First-principles data

We ran r2SCAN+D3(BJ) on CdZn3S2O2 in Amm2 and found that its formation energy is -1.2 eV per atom. We ran DFT (r2SCAN) on In₂Al₈P₅As₅ in No. 8 and found that its formation energy is -0.6 eV per atom. When CuSnO₂ (copper tin oxide) in No. 99 is calculated with rev-vdW-DF2, the formation energy is -1.0 eV per atom. When Ga₄Al₂P₃Sb₂As in No. 8 is calculated with SCAN (remark: doubtful: it includes the strain energy of another functional's geometry), the formation energy is -0.4 eV per atom. When TiSSe in No. 186 is calculated with PBE+D3(BJ), the formation energy is -1.3 eV per atom. When SnSiO₄ in No. 65 is calculated with DFT-PBEsol, the formation energy is -2.1 eV per atom. We ran PET-OMAD-S+D3(BJ) (machine-learned potential) on CsRbPdBrCl₅ in No. 44 and found that its formation energy is -1.3 eV per atom. When ScCoTe (scandium cobalt telluride) in No. 216 is calculated with DFT-PBEsol, the formation energy is -0.9 eV per atom.